crystal, space group, system, method, remark, result
MoWCo4Ni2, Cmmm, +1.2% biaxial strain in the (010) plane, hybrid DFT (HSE06), -, "density of states within about 0.2 eV of the Fermi level 0.535 states/eV per atom; energy relative to the unstrained cell 3.775 meV/atom; mean in-plane stress, positive in tension 4.389 GPa"
cubic VTaMoIr, F-43m, -, WC, -, density of states within about 0.2 eV of the Fermi level 0.949 states/eV per atom; mean Fermi velocity 2.995 10⁵ m/s
orthorhombic Ga3AlNBi3, Pmm2, -, vdW-DF3-opt1, -, density of states within about 0.2 eV of the Fermi level 0.479 states/eV per atom
hexagonal Ti4InN2S, P-6m2, biaxially strained by +2.4% in the (11-20) plane, hybrid DFT (HSE06), -, "density of states within about 0.2 eV of the Fermi level 0.411 states/eV per atom; energy relative to the unstrained cell 16.80 meV/atom; mean in-plane stress, positive in tension 8.130 GPa"
tetragonal Ti4CoCu3, I4mm, biaxially strained by -0.8% in the (001) plane, DFT (r2SCAN), -, "density of states within about 0.2 eV of the Fermi level 0.759 states/eV per atom; energy relative to the unstrained cell 0.771 meV/atom; mean in-plane stress, positive in tension -1.200 GPa"
orthorhombic BeHgCuSe3, Imm2, using the BeHgCuS3 cell parameters, DFT (PBEsol), -, density of states within about 0.2 eV of the Fermi level 0.284 states/eV per atom
orthorhombic MnCo2Zn3, Cmmm, biaxially strained by +1% in the (001) plane, DFT (LDA), -, density of states within about 0.2 eV of the Fermi level 0.932 states/eV per atom; spin polarisation near the Fermi level -56.45 %; largest spin moment on one atom 2.999 μB
tetragonal Mn2RuAuSb2, P-4m2, -, DFT (r2SCAN), -, density of states within about 0.2 eV of the Fermi level 0.533 states/eV per atom; spin polarisation near the Fermi level 18.46 %; largest spin moment on one atom 4.057 μB
rhombohedral Mg2Be2ZnTe5, R3m, -, DFT (r2SCAN), -, density of states within about 0.2 eV of the Fermi level 0.210 states/eV per atom
SrIr2O6, P-31m, -, DFT (r2SCAN), -, density of states within about 0.2 eV of the Fermi level 0.541 states/eV per atom; spin polarisation near the Fermi level 46.23 %; largest spin moment on one atom 0.598 μB
CaMnAsH, P4/nmm, at 15 GPa, DFT (PBEsol), -, density of states within about 0.2 eV of the Fermi level 0.325 states/eV per atom; spin polarisation near the Fermi level -18.71 %; largest spin moment on one atom 1.668 μB; magnetocrystalline anisotropy (positive for an easy axis) 0.071 meV/atom; magnetocrystalline anisotropy per volume (positive for an easy axis) 0.915 MJ/m³; orbital moment of the most magnetic element 0.026 μB
B1 tantalum(IV) carbide, -, biaxially strained by -3.6% in the (111) plane, DFT (r2SCAN), -, "density of states within about 0.2 eV of the Fermi level 0.282 states/eV per atom; mean Fermi velocity 10.36 10⁵ m/s; energy relative to the unstrained cell 65.19 meV/atom; mean in-plane stress, positive in tension -27.34 GPa"
Zr6SiP2, P-62m, -, DFT (r2SCAN), -, density of states within about 0.2 eV of the Fermi level 0.293 states/eV per atom; shear modulus (Hill average) 80.34 GPa; Young's modulus (Hill average) 202.3 GPa; elastic constant C11 245.9 GPa; elastic constant C12 100.9 GPa; elastic constant C13 84.61 GPa
1T-ZrTe2, P-3m1, +3.6% shear strain between [11-20] and [1-100], HSE06+D3(BJ), -, density of states within about 0.2 eV of the Fermi level 0.136 states/eV per atom
tetragonal Co3Sn2Sb, P4/mmm, -, DFT (r2SCAN), doubtful, density of states within about 0.2 eV of the Fermi level 0.365 states/eV per atom
hexagonal CrIr3, P6_3/mmc, "uniaxial [0001] strain of +2.25%, laterally clamped", DFT (r2SCAN), -, density of states within about 0.2 eV of the Fermi level 0.752 states/eV per atom; spin polarisation near the Fermi level 33.88 %; largest spin moment on one atom 2.187 μB